Calculated properties

Task: estimate the r2SCAN result for gallium on the zinc site (site 1 of 3) in tetragonal Zn5Pd4Rh (space group #123) (1 in every 20 substituted).
Answer: density of electronic states g(E) within roughly 0.4 eV on either side of the Fermi level 0.273 states/eV per atom

Task: estimate the r²SCAN+D3(BJ) result for Sn3Ge2SiN8 (space group Cm).
Answer: calculated maximum gap around the Fermi energy 1.212 eV and calculated energy separation between the highest filled and lowest empty states 1.212 eV

Task: estimate the r2SCAN result for KAg3ZrSe2S2 (space group Cmm2).
Answer: ΔH_f -0.90 eV/atom

Task: estimate the r2SCAN result for the tetragonal Cu4Mo(110) surface (space group #139) (film 3.6 angstroms in thickness).
Answer: mean nearest-neighbor separation 2.428 Å, distance between the top and bottom atomic planes of the slab 1.735 Å and minimum interatomic distance 2.406 Å

Task: estimate the r²SCAN+D3(BJ) result for monoclinic TaHf3S2Te6 (space group #10).
Answer: volume 28.0 Å^3/atom

Task: estimate the PBEsol result for rhombohedral Cu3CaSiGe3O12 (space group #148).
Answer: magnetic moment per atom 0.15 Bohr magnetons per atom

Q: What does r2SCAN give for tetragonal Mo2TaTi (space group #123)?
A: The a is 4.514 Å and the lattice constant c is 3.180 Å.

Q: What does r2SCAN give for a neutral Ge-on-Al antisite in CaPt2AlGe (space group P4/nmm) (30-atom cell)?
A: The mean radial displacement of the defect's first coordination shell (positive outward) is 0.004 Å and the maximum change in position of a host atom is 0.020 Å.

Q: What does r2SCAN give for orthorhombic Pd3HfSc2Ge3 (space group #38)?
A: The a is 3.867 Å, the unit cell dimension b is 11.70 Å, the lattice constant c is 6.772 Å, the ρ_calc is 8.733 g/cc, the mean nearest-neighbor separation is 2.645 Å and the minimum interatomic distance is 2.561 Å.

Task: estimate the MACE-MPA-0 (machine-learned potential) result for monoclinic HgMg3SSe3 (space group #6).
Answer: bulk modulus B 46 GPa

Q: What does HSE06 give for tetragonal CoLaSb2 (space group #129)?
A: The density of electronic states g(E) within roughly 0.2 eV on either side of the Fermi level is 0.275 states/eV per atom, the spin polarisation in the vicinity of the Fermi level is 3.28 % and the maximum local spin moment is 1.903 Bohr magnetons.

Q: What does rVV10 give for a 2D slab of trigonal CoSeS (space group #156) (thickness of 3 layers) (remark: doubtful)?
A: The work function Φ is 5.48 eV.

Q: What does HSE06 give for RuNiAl12 (space group Amm2)?
A: The density of electronic states g(E) within roughly 0.4 eV on either side of the Fermi level is 0.337 states/eV per atom.

Task: estimate the r²SCAN+SOC result for the tetragonal LaBaS2F(100) surface (space group #129) (film 4.2 angstroms in thickness).
Answer: conduction band minimum below the vacuum level 2.99 eV

Task: estimate the mBEEF result for orthorhombic WTiB2 (space group #38).
Answer: density of electronic states g(E) within roughly 0.4 eV on either side of the Fermi level 0.213 states/eV per atom

Q: What does EV93 give for MnCu4ZnAl2 (space group P4/mmm)?
A: The density of electronic states g(E) within roughly 0.4 eV on either side of the Fermi level is 0.364 states/eV per atom, the spin polarisation in the vicinity of the Fermi level is -18.24 % and the maximum local spin moment is 3.281 Bohr magnetons.